YLa$_3$P$_4$ in #221 by PET-OMAD-S (machine-learned potential) -> K$_0$ 88 GPa